Ti₃TaC [C2/m], substitutional P impurity at the C site, 1 in every 6 substituted | SOGGA11 (remark: doubtful: it includes the strain energy of another functional's geometry) | substitutional energy 0.5 eV
cubic perovskite SrFeO3 [Pm-3m], Sn substituting for Fe, 1 in 7 | DFT-r2SCAN (remark: doubtful: two programs disagree under PBEsol) | substitutional energy -0.4 eV